transition-state theory on HSE06-D3(BJ)//r²SCAN+rVV10 with a ωB97M-V cluster correction predicts that the etch step (*Ge)GeF3 + HCl(g) → *GeH + GeClF3(g) (HCl breaking the last Ge-Ge back bond; once the site has reacted with 2 F2) on (100) germanium with a 2×1 dimer reconstruction and every dimer atom singly F-terminated (cell area 1.28 nm²) (remark: r2SCAN+rVV10 missed its lab check on barriers; other bonds change too) has a log10 of the rate of crossing the barrier in s⁻¹ (from the gas at 1 Torr, per free site, 25 °C) of -24.2, a log10 of the rate of crossing the barrier in s⁻¹ (from the gas at 1 Torr, per free site, 250 °C) of -12.8, a log10 of the rate of crossing the barrier in s⁻¹ (from the gas at 1 Torr, per free site, 600 °C) of -6.6, a log10 of the rate constant of crossing the barrier in s⁻¹ (from the adsorbed state, 25 °C) of -19.3, a log10 of the rate constant of crossing the barrier in s⁻¹ (from the adsorbed state, 250 °C) of -5.8 and a log10 of the rate constant of crossing the barrier in s⁻¹ (from the adsorbed state, 600 °C) of 1.4. r²SCAN on HSE06 geometries gives the Y_Zr–V_O center in m-ZrO2 (charge 0, spin 1/2, on the O site with 3 Zr at a mean 2.09 Å, about C1 symmetry, nucleus: Zr with 6 O at 2.04 to 2.26 Å, with the most spin) (remark: not checked against measurements) a quadrupole coupling eQVzz/h of ⁹¹Zr of -51.0 MHz. PBE0-D3(BJ) on r²SCAN+rVV10 geometries predicts that one triplet O2 molecule in non-crystalline GeO2 (remark: not checked against measurements; a learned potential made the glass; the search can miss sites where the gas takes an electron or reacts) has a solution energy at the lowest site (from the free gas, negative if bound, median over 5 cells) of -0.19 eV. r²SCAN+rVV10 predicts that a neutral S atom on Si's site in clean Si(001)-(2×1) surface, εxx = εyy = −3.0% (2.22 nm² supercell) (remark: this method missed its lab check; may include the trapping of the dopant's carrier) has a segregation energy from the ninth atomic layer to the top atomic layer (negative if favourable) of -3.19 eV, a segregation energy from the ninth atomic layer to the second atomic layer (negative if favourable) of -1.33 eV, a segregation energy from the ninth atomic layer to the third atomic layer (between the dimer rows) (negative if favourable) of -0.22 eV and a segregation energy from the ninth atomic layer to the fourth atomic layer (between the dimer rows) (negative if favourable) of -0.22 eV. PBEsol on r²SCAN geometries predicts that Y migration by the vacancy mechanism in OsAl [Pm-3m] (on Os's site, paired with a vacancy of Os) (remark: not checked against measurements; an upper bound; activation energies built on it missed their lab check) has a migration barrier (in all three dimensions) of 2.86 eV and a top of the highest hop in which the guest moves (above the lowest guest-vacancy pair) of 1.01 eV. DFT-r2SCAN gives interstitial O next to a vacancy of Al in Al5W [P6322] (vacancy on the 6g Al site) a relaxation volume (216-site supercell) of 0.8 Å³, a distance from the defect atom to the nearest Al atom of 1.81 Å and a distance from the O defect atom to the center of the vacant site of 1.68 Å. DFT-HSE06 gives a Si vacancy near the interface of nitridated SiO2 with the polar faces of 4H-SiC (6.4 Å into the 4H-SiC from interface 2, the C face, (000-1), of 4H-SiC against nitrided SiO2, at a site bonded to 4 C) (remark: one site in one model; the defect moves or rebonds away from this site; this method missed its lab check) an isotropic C-13 hyperfine coupling of the atom with the most spin (charge state 0) of 62.6 MHz. transition-state theory on HSE06-D3(BJ)//r²SCAN+rVV10 predicts that the reaction O-Cu(acac)* + H2 → O-CuH* + Hacac (co-reactant's ligand exchange; following O-H* + Cu(acac)2 → O-Cu(acac)* + Hacac; the grafted Cu is bonded to one O of the surface) on α-cristobalite SiO2(101) terminated by 4.9 non-geminal single silanol groups per nm² (1.63 nm² supercell) (remark: r2SCAN+rVV10 missed its lab check on barriers; the products lie above the transition state) has a log10 of the rate of crossing the barrier in s⁻¹ (from the gas at 1 Torr, per free site, 100 °C) of -11.8, a log10 of the rate of crossing the barrier in s⁻¹ (from the gas at 1 Torr, per free site, 200 °C) of -8.6, a log10 of the rate of crossing the barrier in s⁻¹ (from the gas at 1 Torr, per free site, 300 °C) of -6.6 and a log10 of the rate of crossing the barrier in s⁻¹ (from the gas at 1 Torr, per free site, 400 °C) of -5.1. PBEsol ΔSCF on r²SCAN+rVV10 geometries gives an N atom (bonded to 2 C and Zr, and to Rh of the surface; one of 3 alike) of intact adsorbed ZrCp(NMe2)3 on adsorbate-free Rh (111) facet (adsorbed at an areal density of 1.01/nm²) (remark: not checked against measurements) a core-level N 1s binding-energy shift (relative to N bonded to 2 C and Zr in gaseous ZrCp(NMe2)3, a mean over 3 such atoms, after adding the adsorbate-free surface's work function) of 1.16 eV. RPBE//rev-vdW-DF2 predicts that IrCl(CO)3* dissociation to Ir(CO)3* + Cl* on Cl/Ir(111) with an initial coverage of 6.8 Cl atoms/nm² (supercell area of 1.03 nm²) (remark: the barrier may be too high, as the path starts above the reactants' lowest state; the saddle has no imaginary mode on a rigid slab; the reactant is unbound in this method, so this means little) has an activation barrier from the adsorbed reactant of 0.69 eV. DFT-PBEsol gives tetragonal (P42/nmc) Hf0.5Zr0.5O2 with La on 3.12% of the cation sites and P on 3.12% of the cation sites (stress-free, one quasi-random Hf15Zr15LaPO64 cell) (remark: not checked against measurements; the tetragonal cell is distorted, and is tetragonal only on average) a mean optical permittivity of 5.27. r²SCAN+rVV10//rev-vdW-DF2 gives solid Re(C7H11)(CO)3 (C7H11 has SMILES C=C(C)[CH-]C(=C)C) (molecular crystal, space group P21/m, Z = 2 in the primitive cell, hypothetical structure based on the Mn analogue) (remark: the same calculation in rev-vdW-DF2 missed its lab check on differences between like compounds) a static sublimation energy (no vibrations) of 104.8 kJ/mol and a sublimation enthalpy at 298 K of 99.7 kJ/mol. rev-vdW-DF2 gives an ordered monolayer of the thiol C12H26S (R-SH → RS* + ½ H2, R = dodecyl) on bare θ-TaN(0001), ending in Ta (grafting density 5.38 molecules/nm², 2 per simulation cell) (remark: this kind of calculation missed its lab check; such changes were mostly too negative) a change in work function on coating of -2.55 eV. DFT-HSE06 predicts that the Nb_Hf–N_i center in m-HfO2 (charge +1, spin 1/2, about C1 symmetry, nucleus: O with 1 Nb at 1.98 Å and 2 Hf at 2.10 to 2.14 Å, 2.9 Å from the atom with the most spin) (remark: this charge is never the stable one; the sign means little, as η is near 1) has a quadrupole coupling eQVzz/h of ¹⁷O of -2.33 MHz and a field-gradient asymmetry η of 0.93. PW6B95-D3(BJ)//ωB97X-D3(BJ) gives Sc(N(CH3)2)3 + HCOOH → Sc(N(CH3)2)2(HCOO) + HN(CH3)2 (gas phase) (remark: the same calculation in ωB97M-V missed its lab check on transition metals' reaction enthalpies) a reaction enthalpy at 298 K of -161.8 kJ/mol. r²SCAN on HSE06 geometries predicts that Li on C's site in C [Fd-3m] (charge +1, spin 1, about C3v symmetry, nucleus: C with 4 C at 1.47 to 1.55 Å, 1.47 Å from the atom with the most spin, mean of 6 alike) (remark: may be spin-contaminated) has a net spin on the atom (in its Voronoi cell) of 0.004 electrons.